Calculated properties

We ran r2SCAN on orthorhombic Ho$_{3}$NiGe$_{2}$ (Pnma, No. 62) (remark: 4f moments left out) and found that its maximum magnetic moment on an individual atom is 0.08 μ_B, its saturation magnetic polarisation J$_{s}$ is 0.07 T and its unsigned degree of spin polarisation at E$_{F}$ is 2 %.
When tetragonal La$_{3}$Ta$_{2}$N$_{6}$ (I4/mmm, No. 139) is calculated with PBE, the density is 8.50 g/cm³, the ΔE vs. competing phases is -202 meV/atom, the cohesive energy of the solid is 6.91 eV/atom and the DOS at the Fermi level is 0.19 per eV per atom.
When cubic MgNbF$_{6}$ (Fm-3m, No. 225) is calculated with r2SCAN, the formation energy is -3.47 eV/atom.
We ran HSE06 on orthorhombic CsTbCdSe$_{3}$ (Cmcm, No. 63) (remark: 4f levels left out) and found that its calculated band gap is 3.09 eV. Measurements on it find a band gap of 2.6 eV (single crystal, (001) face).
When cubic ScMgNi$_{4}$ (F-43m, No. 216) is calculated with r2SCAN, the G is 73 GPa and the Young's modulus E is 189 GPa.
When trigonal CaCd$_{2}$P$_{2}$ (P-3m1, No. 164) is calculated with PBE, the density is 4.77 g/cm³, the ΔE vs. competing phases is -80 meV/atom and the cohesive energy of the solid is 2.67 eV/atom. When it is measured, the density is 4.87 g/cm³ (CaAl2Si2 type, X-ray density, X-ray diffraction).
When tetragonal NaSb (I4$_{1}$/acd, No. 142) is calculated with HSE06, the density is 4.00 g/cm³ and the ΔE vs. competing phases is 26 meV/atom. Measurements on NaSb (monoclinic, P21/c) find a density of 4.03 g/cm³ (calculated density).
When orthorhombic CeYSc$_{2}$O$_{6}$ (Pmn2$_{1}$, No. 31) is calculated with r2SCAN, the calculated smallest direct gap is 1.02 eV.